Computed values

With HSE, we obtain for the neutral silicon vacancy (VSi) (site 1 of 2) in WNb3Si2C6 in #156 (periodic cell with 36 atoms) a near-Fermi-level density of states (DOS, window half-width ≈ 0.4 eV) of 0.327 states/eV per atom.
With GGA-PBEsol, we obtain for an antimony substitutional on selenium (SbSe) in Al2MgSe4 in #82 (1-in-20 replacement) a total magnetization of the cell of 1 μB and a maximum site-projected spin moment of 0.316 μB.
With LDA, we obtain for Mo3CsTe3 (10-10) in #176 (8.7 Å slab) a calculated E_g of 0.00 eV.
With r²SCAN, we obtain for a sulfur substitutional on selenium (SSe) (site 2 of 2) in magnesium selenide (MgSe) in #59 (x_S = 8.33%) a calculated maximum gap around the Fermi energy of 3.275 eV and a calculated electronic gap between occupied and empty levels of 3.275 eV. Experiment gives undoped MgSe (zincblende, F-43m) a band gap of 4.0 eV.
Calculations on TlKSe2 in #140 with SevenNet-0 (machine-learned potential) yield a ΔE_f of -0.67 eV atom⁻¹.
With r2SCAN-L, we obtain for Zn substituting for Cu in CuPSe in Pnma (1 in 8) (remark: doubtful: it includes the strain energy of another functional's geometry) a substitution energy E_sub of -0.38 eV.
Calculations on the neutral tantalum vacancy (VTa) in ordered TaW4.5Mo0.5 in #139 (24-atom simulation cell, with respect to the elemental phases) with LDA (remark: doubtful: it includes the strain energy of another functional's geometry) yield a formation enthalpy of 4.98 eV.
Calculations on a bromine substitutional on carbon (BrC) in aluminium tetraoxycarbide (Al4CO4) in #36 (1-in-6 replacement) with PBEsol+D3(BJ) (remark: doubtful: it includes the strain energy of another functional's geometry) yield a substitution energy E_sub of 4.07 eV.
With PET-OMat-S (machine-learned potential), we obtain for GaCuHf4 in #124 a lowest optical phonon frequency at Γ (imaginary shown as negative) of 65.02 1/cm.
Calculations on a neutral Rb vacancy (next to 6 O and 3 Pt) in Rb2PdPtO4 in Pm (32-atom cell) with GGA-PBEsol (remark: doubtful: it relaxed to a cell whose proportions differ from the given one's by over 8%) yield a near-Fermi-level density of states (DOS, window half-width ≈ 0.4 eV) of 0.775 states/eV per atom.
Calculations on LuRb3F6 (010) in #12 (13.1 Å slab) with GGA-PBEsol yield an electron affinity (EA) of 1.67 eV.
Calculations on a free-standing 2D crystal of MgTeMoO6 in #18 (2 layers thick) with HISS+SOC yield a VBM depth below vacuum of 9.33 eV.
Calculations on Cd substituting for Zn (site 4 of 5) in ZnO in P3m1 (1 in 15) with SG4 yield a calculated maximum gap around the Fermi energy of 0.471 eV and a calculated electronic gap between occupied and empty levels of 0.471 eV. Measurements on undoped ZnO (P63mc) find a band gap of 3.25 eV.
Calculations on Ag3SiTe4 (010) in #31 (7.6 Å slab) with GGA-PBEsol yield a specific surface energy of 0.17 J m-2.
With GGA-PBEsol, we obtain for a neutral platinum interstitial (Pt_i) in Pt7CaBa2B2 in #12 (periodic cell with 36 atoms) a near-Fermi-level density of states (DOS, window half-width ≈ 0.4 eV) of 0.283 states/eV per atom.
With r²SCAN, we obtain for the (10-10) surface of SrRh2Zn in R-3m (7.6 Å film) a workfunction of 3.75 eV.